Calculated properties

V5Rh6Ni (Immm), -3% uniaxial strain along [100], other dimensions held / DFT-r2SCAN / D(E) averaged from about 0.4 eV below to about 0.4 eV above E_F: 0.902 states/eV per atom / energy relative to the unstrained structure: 12.95 meV per atom / σ (uniaxial, tension positive): -10.77 GPa
Fe1 In1 S7 Y3 (P6₃), cell parameters taken from La₃FeInS₇ / DFT-PBEsol / D(E) averaged from about 0.4 eV below to about 0.4 eV above E_F: 0.282 states/eV per atom / near-E_F spin polarization: -75.06 % / maximum atom-resolved spin moment: 3.251 μB
ordered RuSi₀.₅Ge₀.₅ (P3m1) / DFT-r2SCAN (remark: doubtful) / D(E) averaged from about 0.4 eV below to about 0.4 eV above E_F: 0.196 states/eV per atom
ordered InAs₀.₃₇₅Sb₀.₆₂₅ (C222) / DFT-HSE06 / D(E) averaged from about 0.4 eV below to about 0.4 eV above E_F: 0.355 states/eV per atom
Ba4 Bi1 Ni1 O8 (Cmmm), +1.5% [001] uniaxial strain / DFT-r2SCAN / D(E) averaged from about 0.4 eV below to about 0.4 eV above E_F: 0.147 states/eV per atom / energy relative to the unstrained structure: 1.552 meV per atom / σ (uniaxial, tension positive): 2.289 GPa
Mn3 N2 Sc8 Sn1 (Amm2) / DFT-r2SCAN / D(E) averaged from about 0.4 eV below to about 0.4 eV above E_F: 0.816 states/eV per atom / near-E_F spin polarization: -11.58 % / maximum atom-resolved spin moment: 4.216 μB
Gd3AlO (P-4m2), at 1.5 GPa / r²SCAN+SOC / D(E) averaged from about 0.4 eV below to about 0.4 eV above E_F: 0.505 states/eV per atom / maximum atom-resolved spin moment: 6.908 μB / largest magnitude of the atomic orbital moment μ_L: 0.015 μB
Co1 Ni4 Pd1 Pt2 Si4 (Pmm2) / HSEsol / D(E) averaged from about 0.4 eV below to about 0.4 eV above E_F: 0.210 states/eV per atom
Co8 Mo1 Nb2 Ta1 (P3m1), external pressure of 2.5 GPa / DFT-r2SCAN / D(E) averaged from about 0.4 eV below to about 0.4 eV above E_F: 1.133 states/eV per atom / near-E_F spin polarization: -25.54 % / maximum atom-resolved spin moment: 1.738 μB
Mo2 O4 Zn1 (Fd-3m), +1.5% [110] uniaxial strain / DFT-r2SCAN / D(E) averaged from about 0.4 eV below to about 0.4 eV above E_F: 0.497 states/eV per atom / energy relative to the unstrained structure: 0.676 meV per atom / σ (uniaxial, tension positive): 1.338 GPa
In5GaAlAs7 (R3m) / DFT-r2SCAN / D(E) averaged from about 0.4 eV below to about 0.4 eV above E_F: 0.442 states/eV per atom
Se6 Ta1 Te2 Ti3 (P-6m2), cell parameters taken from TaMo₃Se₆Te₂ / rev-vdW-DF2 / D(E) averaged from about 0.4 eV below to about 0.4 eV above E_F: 0.594 states/eV per atom
simple hexagonal Si (P6/mmm), started as P6/mmm / vdW-DF-cx / D(E) averaged from about 0.4 eV below to about 0.4 eV above E_F: 0.380 states/eV per atom
Al1 Ru1 Ti1 (Amm2), +3% axial strain along [001] at fixed cross-section / rev-vdW-DF2 / D(E) averaged from about 0.4 eV below to about 0.4 eV above E_F: 1.005 states/eV per atom / energy relative to the unstrained structure: 9.714 meV per atom / σ (uniaxial, tension positive): 6.852 GPa
Se1 V3 (I-42m), cell parameters taken from V₃S / DFT-PBEsol / D(E) averaged from about 0.4 eV below to about 0.4 eV above E_F: 0.854 states/eV per atom
Cu9 Pd2 Pt1 (P4/mmm) / DFT-PBEsol / D(E) averaged from about 0.4 eV below to about 0.4 eV above E_F: 0.432 states/eV per atom
Nb2 S8 Ta1 W1 (P3m1) / DFT (LDA) / D(E) averaged from about 0.4 eV below to about 0.4 eV above E_F: 0.523 states/eV per atom
Ba1 O6 Ru2 Sr1 (P6₃/mmc) / DFT-PBEsol / D(E) averaged from about 0.4 eV below to about 0.4 eV above E_F: 0.599 states/eV per atom
D8m pentatungsten trisilicide, (110) in-plane biaxial strain of -0.8% / DFT-HSE06 / D(E) averaged from about 0.4 eV below to about 0.4 eV above E_F: 0.423 states/eV per atom / energy relative to the unstrained structure: 3.181 meV per atom / mean in-plane stress σ_∥ (positive = tensile): -4.589 GPa
Au1 In1 Zr1 (P4₂/mmc) / DFT-PBEsol / D(E) averaged from about 0.4 eV below to about 0.4 eV above E_F: 0.716 states/eV per atom / total energy with respect to the F-43m-ordered phase: 322.7 meV per atom
Pt5Ni3 (P4/mmm), no spin / DFT-PBEsol / D(E) averaged from about 0.4 eV below to about 0.4 eV above E_F: 1.768 states/eV per atom / ΔE relative to the ferromagnetic (FM) start: 29.09 meV per Ni atom
NbC (niobium monocarbide) (P6₃/mmc) / OFR2 / D(E) averaged from about 0.4 eV below to about 0.4 eV above E_F: 0.390 states/eV per atom / energy difference ΔE vs. the rock salt (B1) structure: 17.44 meV per atom
Co6 Ta5 W1 (Immm) / DFT-HSE06 (remark: doubtful: a missing or small moment may come from starting with too little spin, or none) / D(E) averaged from about 0.4 eV below to about 0.4 eV above E_F: 0.658 states/eV per atom
Cu1 Nb4 Te8 (F-43m), cell parameters taken from V₄CuTe₈ / DFT-PBEsol / D(E) averaged from about 0.4 eV below to about 0.4 eV above E_F: 0.736 states/eV per atom / G_VRH: 25.55 GPa / polycrystalline Young's modulus (Hill): 70.51 GPa / c11: 128.4 GPa / c12: 82.12 GPa / c44: 27.32 GPa
Sc9Al3N2 (P-3m1), at 8 GPa / TM (remark: doubtful: the average over energy may be far from the value at the Fermi level itself, and can even change the other way) / D(E) averaged from about 0.4 eV below to about 0.4 eV above E_F: 0.731 states/eV per atom
Co1 Mg1 Rh1 Zr1 (P-42m), cell parameters taken from MgZrRuRh / DFT-r2SCAN / D(E) averaged from about 0.4 eV below to about 0.4 eV above E_F: 0.418 states/eV per atom / G_VRH: 59.79 GPa / polycrystalline Young's modulus (Hill): 153.9 GPa / c11: 192.2 GPa / c12: 105.7 GPa / c13: 72.54 GPa
Au1 Cu1 In1 Ni1 (P4₂22) / LDA (VWN) / D(E) averaged from about 0.4 eV below to about 0.4 eV above E_F: 0.427 states/eV per atom
MgNi2Te3 (P6322), +1.6% biaxial strain in the (0001) plane, other dimensions held / DFT-r2SCAN / D(E) averaged from about 0.4 eV below to about 0.4 eV above E_F: 0.612 states/eV per atom / energy relative to the unstrained structure: 5.814 meV per atom / mean in-plane stress σ_∥ (positive = tensile): 2.645 GPa
Cr1 Cu1 Ga2 Ir2 Ti2 (P-4m2), P-4m2-ordered, unlike-pair fraction 100% / DFT-PBEsol / D(E) averaged from about 0.4 eV below to about 0.4 eV above E_F: 0.499 states/eV per atom / near-E_F spin polarization: -34.22 % / maximum atom-resolved spin moment: 1.328 μB
InSb (Cmcm), at 2 GPa / DFT-HSE06 / D(E) averaged from about 0.4 eV below to about 0.4 eV above E_F: 0.284 states/eV per atom
FeCN₂ (iron(II) carbodiimide) (P-6m2) / DFT-r2SCAN / D(E) averaged from about 0.4 eV below to about 0.4 eV above E_F: 0.340 states/eV per atom / maximum atom-resolved spin moment: 3.496 μB
CaIr2In9 (P6/mmm), on the lattice of BaIr2In9 / DFT-r2SCAN / D(E) averaged from about 0.4 eV below to about 0.4 eV above E_F: 0.286 states/eV per atom